crystal & symmetry & system & measured & functional & remark & result \\
\hline
Ag2AlGaGeO6 & C2 & - & - & MACE-MPA-0 (machine-learned potential) & - & arithmetic mean of the Voigt and Reuss shear moduli 43.09 GPa; VRH Young's modulus 114.7 GPa; ν$_{H}$ 0.331; longitudinal wave speed c$_{L}$ in a polycrystal 5.501 km/s; shear sound speed (polycrystalline) 2.766 km/s; θ$_{D}$ from elastic constants 393.8 K \\
CoPd2Cu3Sn6 & P3m1 & - & - & MACE-MPA-0 (machine-learned potential) & - & arithmetic mean of the Voigt and Reuss shear moduli 27.87 GPa; VRH Young's modulus 75.36 GPa; elastic tensor component C$_{11}$ 111.9 GPa; elastic tensor component C$_{12}$ 79.38 GPa; elastic tensor component C$_{13}$ 60.62 GPa; elastic tensor component C$_{33}$ 139.7 GPa \\
Lu2 O7 Ta1 Y1 & No. 63 & - & - & MACE-MPA-0 (machine-learned potential) & - & arithmetic mean of the Voigt and Reuss shear moduli 96.44 GPa; VRH Young's modulus 243.8 GPa; ν$_{H}$ 0.264; longitudinal wave speed c$_{L}$ in a polycrystal 5.939 km/s; shear sound speed (polycrystalline) 3.363 km/s; θ$_{D}$ from elastic constants 474.1 K \\
Cr1 Rb1 Te2 & No. 15 & - & - & PET-OMat-S (machine-learned potential) & - & arithmetic mean of the Voigt and Reuss shear moduli 3.80 GPa; VRH Young's modulus 10.06 GPa; Γ-point frequency of the computational cell's topmost phonon branch 237.6 cm^-1; ν$_{H}$ 0.325; longitudinal wave speed c$_{L}$ in a polycrystal 1.852 km/s; shear sound speed (polycrystalline) 0.943 km/s \\
Cd1 Ir1 Rh6 & No. 123 & - & - & PET-OMAD-S (machine-learned potential) & - & arithmetic mean of the Voigt and Reuss shear moduli 131.3 GPa; VRH Young's modulus 336.4 GPa; elastic tensor component C$_{11}$ 410.9 GPa; elastic tensor component C$_{12}$ 186.7 GPa; elastic tensor component C$_{13}$ 186.9 GPa; elastic tensor component C$_{33}$ 367.5 GPa \\
Au1 Cd2 In2 Ru1 & No. 123 & - & - & MACE-MPA-0 (machine-learned potential) & - & arithmetic mean of the Voigt and Reuss shear moduli 13.42 GPa; VRH Young's modulus 37.58 GPa; elastic tensor component C$_{11}$ 81.26 GPa; elastic tensor component C$_{12}$ 58.48 GPa; elastic tensor component C$_{13}$ 53.64 GPa; elastic tensor component C$_{33}$ 72.21 GPa \\
Ba1 Pb1 Y1 & No. 139 & - & - & PET-MAD-S 1.6 (machine-learned potential) & - & arithmetic mean of the Voigt and Reuss shear moduli 20.40 GPa; VRH Young's modulus 50.65 GPa; elastic tensor component C$_{11}$ 58.80 GPa; elastic tensor component C$_{12}$ 26.91 GPa; elastic tensor component C$_{13}$ 17.42 GPa; elastic tensor component C$_{33}$ 54.14 GPa \\
Al1 Nb1 Ru2 & No. 221 & - & - & PET-OMat-S (machine-learned potential) & - & arithmetic mean of the Voigt and Reuss shear moduli 103.8 GPa; VRH Young's modulus 267.9 GPa; Γ-point frequency of the computational cell's topmost phonon branch 354.3 cm^-1; relative energy vs. Fm$\bar{3}$m ordering 55.66 meV/atom; ν$_{H}$ 0.290; longitudinal wave speed c$_{L}$ in a polycrystal 6.256 km/s \\
In1 S2 Sb1 & No. 10 & - & - & PET-MAD-S 1.6 (machine-learned potential) & - & arithmetic mean of the Voigt and Reuss shear moduli 13.35 GPa; VRH Young's modulus 35.79 GPa; ν$_{H}$ 0.341; longitudinal wave speed c$_{L}$ in a polycrystal 3.380 km/s; shear sound speed (polycrystalline) 1.662 km/s; θ$_{D}$ from elastic constants 188.0 K \\
Pt (platinum) & No. 166 & - & Pt (Fm-3m): Young's modulus = 172 GPa (293 K); Pt (fcc, Fm-3m): shear modulus = 64 GPa & PET-OMat-S (machine-learned potential) & - & arithmetic mean of the Voigt and Reuss shear moduli 38.92 GPa; VRH Young's modulus 110.9 GPa; elastic tensor component C$_{11}$ 314.1 GPa; elastic tensor component C$_{12}$ 228.0 GPa; elastic tensor component C$_{13}$ 198.7 GPa; elastic tensor component C$_{33}$ 334.0 GPa \\
As3 Fe1 La2 Rh4 & No. 115 & - & - & PET-OMat-S (machine-learned potential) & - & arithmetic mean of the Voigt and Reuss shear moduli 51.93 GPa; VRH Young's modulus 137.8 GPa; elastic tensor component C$_{11}$ 193.0 GPa; elastic tensor component C$_{12}$ 89.48 GPa; elastic tensor component C$_{13}$ 107.5 GPa; elastic tensor component C$_{33}$ 198.0 GPa \\
As2 Be1 Si1 & No. 38 & - & - & DFT-PBEsol & - & arithmetic mean of the Voigt and Reuss shear moduli 51.14 GPa; VRH Young's modulus 126.1 GPa; ν$_{H}$ 0.233; longitudinal wave speed c$_{L}$ in a polycrystal 5.970 km/s; shear sound speed (polycrystalline) 3.524 km/s; θ$_{D}$ from elastic constants 436.8 K \\
CaClI & C2/m & - & - & r2SCAN+D3(BJ) & - & arithmetic mean of the Voigt and Reuss shear moduli 5.43 GPa; VRH Young's modulus 14.54 GPa; ν$_{H}$ 0.339 \\
Al2 Co1 Nb1 Ru2 & No. 51 & - & - & SevenNet-0 (machine-learned potential) & - & arithmetic mean of the Voigt and Reuss shear moduli 52.89 GPa; VRH Young's modulus 146.8 GPa; ν$_{H}$ 0.388; longitudinal wave speed c$_{L}$ in a polycrystal 5.979 km/s; shear sound speed (polycrystalline) 2.555 km/s; θ$_{D}$ from elastic constants 357.3 K \\
Bi1 Na2 Rb1 & No. 59 & - & - & PET-MAD-S 1.6 (machine-learned potential) & doubtful: it relaxed to a cell whose proportions differ from the given one's by over 8% & arithmetic mean of the Voigt and Reuss shear moduli 6.85 GPa; VRH Young's modulus 17.02 GPa; ν$_{H}$ 0.243; longitudinal wave speed c$_{L}$ in a polycrystal 2.314 km/s; shear sound speed (polycrystalline) 1.349 km/s; θ$_{D}$ from elastic constants 133.1 K \\
TlSbF$_{6}$ (thallium hexafluoroantimonate) & No. 166 & input structure in space group R$\bar{3}$m & - & PET-MAD-S 1.6 (machine-learned potential) & - & arithmetic mean of the Voigt and Reuss shear moduli 9.11 GPa; VRH Young's modulus 23.71 GPa; elastic tensor component C$_{11}$ 40.71 GPa; elastic tensor component C$_{12}$ 16.78 GPa; elastic tensor component C$_{13}$ 7.66 GPa; elastic tensor component C$_{33}$ 35.88 GPa \\
Hg3GeO4 & P1 & - & - & MACE-MPA-0+D3(BJ) (machine-learned potential) & - & arithmetic mean of the Voigt and Reuss shear moduli 11.93 GPa; VRH Young's modulus 31.55 GPa; ν$_{H}$ 0.323; longitudinal wave speed c$_{L}$ in a polycrystal 2.306 km/s; shear sound speed (polycrystalline) 1.180 km/s; θ$_{D}$ from elastic constants 150.5 K \\
Al3 Co1 W4 & No. 8 & - & - & PET-OMat-S (machine-learned potential) & - & arithmetic mean of the Voigt and Reuss shear moduli 65.48 GPa; VRH Young's modulus 176.7 GPa; ν$_{H}$ 0.349; longitudinal wave speed c$_{L}$ in a polycrystal 4.826 km/s; shear sound speed (polycrystalline) 2.324 km/s; θ$_{D}$ from elastic constants 315.5 K \\
Co1 Pd1 Ru1 & No. 156 & - & - & PET-OMat-S (machine-learned potential) & - & arithmetic mean of the Voigt and Reuss shear moduli 94.30 GPa; VRH Young's modulus 243.6 GPa; elastic tensor component C$_{11}$ 344.5 GPa; elastic tensor component C$_{12}$ 136.5 GPa; elastic tensor component C$_{13}$ 111.2 GPa; elastic tensor component C$_{33}$ 346.0 GPa \\
Sb4 Se3 & No. 166 & - & - & PET-OMAD-S+D3(BJ) (machine-learned potential) & - & arithmetic mean of the Voigt and Reuss shear moduli 19.17 GPa; VRH Young's modulus 50.82 GPa; elastic tensor component C$_{11}$ 74.75 GPa; elastic tensor component C$_{12}$ 29.42 GPa; elastic tensor component C$_{13}$ 43.09 GPa; elastic tensor component C$_{33}$ 56.91 GPa \\
Co5 Si1 & No. 164 & - & - & MACE-MPA-0 (machine-learned potential) & - & arithmetic mean of the Voigt and Reuss shear moduli 53.77 GPa; VRH Young's modulus 149.4 GPa; elastic tensor component C$_{11}$ 386.3 GPa; elastic tensor component C$_{12}$ 185.2 GPa; elastic tensor component C$_{13}$ 122.6 GPa; elastic tensor component C$_{33}$ 387.8 GPa \\
Mg2Cd2S3Te & R3m & - & - & MACE-MPA-0+D3(BJ) (machine-learned potential) & - & arithmetic mean of the Voigt and Reuss shear moduli 12.15 GPa; VRH Young's modulus 33.66 GPa; elastic tensor component C$_{11}$ 70.35 GPa; elastic tensor component C$_{12}$ 38.54 GPa; elastic tensor component C$_{13}$ 35.11 GPa; elastic tensor component C$_{33}$ 82.70 GPa \\
Ba1 Bi2 O6 & No. 15 & - & - & SevenNet-0 (machine-learned potential) & - & arithmetic mean of the Voigt and Reuss shear moduli 18.28 GPa; VRH Young's modulus 50.58 GPa; ν$_{H}$ 0.383; longitudinal wave speed c$_{L}$ in a polycrystal 3.809 km/s; shear sound speed (polycrystalline) 1.657 km/s; θ$_{D}$ from elastic constants 212.4 K \\
Al7 As2 Bi3 Sb2 & No. 160 & - & - & PET-MAD-S 1.6 (machine-learned potential) & - & arithmetic mean of the Voigt and Reuss shear moduli 28.77 GPa; VRH Young's modulus 72.85 GPa; elastic tensor component C$_{11}$ 92.94 GPa; elastic tensor component C$_{12}$ 32.59 GPa; elastic tensor component C$_{13}$ 27.29 GPa; elastic tensor component C$_{33}$ 106.7 GPa \\
KHgBr3 & Pm-3m & - & - & PET-OMAD-S (machine-learned potential) & - & arithmetic mean of the Voigt and Reuss shear moduli 8.01 GPa; VRH Young's modulus 21.87 GPa; elastic tensor component C$_{11}$ 43.10 GPa; elastic tensor component C$_{12}$ 19.05 GPa; elastic tensor component C$_{44}$ 6.07 GPa; ν$_{H}$ 0.365 \\
Al1 Mo2 Rh1 & No. 123 & cell parameters taken from Mo$_{2}$RhCo & - & MACE-MPA-0 (machine-learned potential) & - & arithmetic mean of the Voigt and Reuss shear moduli 116.5 GPa; VRH Young's modulus 311.8 GPa; elastic tensor component C$_{11}$ 524.7 GPa; elastic tensor component C$_{12}$ 226.0 GPa; elastic tensor component C$_{13}$ 267.4 GPa; elastic tensor component C$_{33}$ 358.8 GPa \\
CdYCu4 & F-43m & - & - & PET-MAD-S 1.6 (machine-learned potential) & - & arithmetic mean of the Voigt and Reuss shear moduli 44.84 GPa; VRH Young's modulus 116.7 GPa; elastic tensor component C$_{11}$ 142.6 GPa; elastic tensor component C$_{12}$ 75.86 GPa; elastic tensor component C$_{44}$ 54.62 GPa; ν$_{H}$ 0.302 \\
C$_{24}$H$_{15}$F$_{6}$O$_{8}$BiS$_{8}$ & No. 2 & - & - & SevenNet-l3i5+D3(BJ) (machine-learned potential) & - & arithmetic mean of the Voigt and Reuss shear moduli 4.25 GPa; VRH Young's modulus 11.53 GPa; ν$_{H}$ 0.357 \\
Sr2BiNbO6 & C2/m & - & - & MACE-MPA-0 (machine-learned potential) & - & arithmetic mean of the Voigt and Reuss shear moduli 43.87 GPa; VRH Young's modulus 117.6 GPa; ν$_{H}$ 0.340; longitudinal wave speed c$_{L}$ in a polycrystal 5.408 km/s; shear sound speed (polycrystalline) 2.661 km/s; θ$_{D}$ from elastic constants 357.9 K \\
RbPrCdSe3 & Cmcm & - & - & MACE-MPA-0 (machine-learned potential) & - & arithmetic mean of the Voigt and Reuss shear moduli 11.27 GPa; VRH Young's modulus 28.32 GPa; ν$_{H}$ 0.257; longitudinal wave speed c$_{L}$ in a polycrystal 2.651 km/s; shear sound speed (polycrystalline) 1.517 km/s; θ$_{D}$ from elastic constants 157.2 K \\
AgAlTe2 & Amm2 & - & - & MACE-MPA-0 (machine-learned potential) & - & arithmetic mean of the Voigt and Reuss shear moduli 8.76 GPa; VRH Young's modulus 24.14 GPa; Γ-point frequency of the computational cell's topmost phonon branch 304.3 cm^-1; relative energy vs. I$\bar{4}$2d ordering 93.45 meV/atom; ν$_{H}$ 0.377; longitudinal wave speed c$_{L}$ in a polycrystal 2.970 km/s \\
Sn3Ge7 & I-4m2 & - & - & PET-OMat-S (machine-learned potential) & - & arithmetic mean of the Voigt and Reuss shear moduli 27.45 GPa; VRH Young's modulus 69.09 GPa; elastic tensor component C$_{11}$ 89.59 GPa; elastic tensor component C$_{12}$ 18.67 GPa; elastic tensor component C$_{13}$ 34.58 GPa; elastic tensor component C$_{33}$ 74.06 GPa \\